First-principles data

tetragonal intermetallic YRh2Ga2 (P4/nmm) by r2SCAN+SOC => electronic density of states near the Fermi level (within about 0.2 eV) 0.482 states/eV per atom
CrIr4 (I4/m), (001) surface, 3.8 Å film by LDA+SOC => electronic density of states near the Fermi level (within about 0.2 eV) 1.685 states/eV per atom, highest spin moment of any atom 2.610 Bohr magnetons, max. abs. orbital moment on a single atom 0.021 Bohr magnetons